DFT results

Task: estimate the PBEsol on HSE06 geometries result for Sc replacing Si in 3C-SiC in #216 (3C polytype, charge 0, spin 1/2, about C3v symmetry, nucleus: Sc with 4 C at 2.10 to 2.17 Å, part of the defect, 2.17 Å from the atom with the most spin) (remark: not checked against measurements).
Answer: ⁴⁵Sc quadrupolar coupling constant C_Q -11.9 MHz